Simulation summary

According to MACE-MPA-0 (machine-learned potential), a neutral O vacancy in anatase HfO2 (Hf-rich limit, 30-atom supercell) has a formation energy of 0.3 eV.
At the PBE level, a neutral C vacancy in CHf2N2Ti (P-3m1) (24-atom cell, chemical potentials of the pure elements) shows a formation energy of 1.9 eV.
According to LDA, a neutral Cu interstitial in WMoS2Se2 (P3m1) (24-atom cell, from the pure elements) (remark: doubtful: it includes the strain energy of another functional's geometry) has a formation energy of 0.9 eV.
According to RPBE, a neutral La vacancy in Al2LaO6Y (R32) (40-atom cell, chemical potentials of the pure elements) (remark: doubtful: it includes the strain energy of another functional's geometry) has a formation energy of 12.2 eV.